step in which adsorbed CHCHCCHCHO and adsorbed O react to give adsorbed CCHCCHCHO and adsorbed OH on Ru(0001) | r2SCAN+rVV10//rev-vdW-DF2 (remark: not checked against measurements) | reaction energy with each species adsorbed separately: 0.52 eV
step in which adsorbed CH2CCCHCHC and adsorbed O react to give adsorbed CHCCCHCHC and adsorbed OH on Rh(211) | rev-vdW-DF2 (remark: not checked against measurements) | reaction energy with each species adsorbed separately: -0.16 eV